Simulation summary

Within GGA-PBE, H–Si–CH2–Si–Br dimers at +1% strain is found to have a strain and crowding energy E_strain+crowding of 0.29 eV per dimer and an electron removal energy of 4.90 eV. hexagonal CsPaO₃ (#194) was studied in r2SCAN+rVV10, where its density equals 6.88 g/cc and its cohesive energy equals 6.51 eV/atom.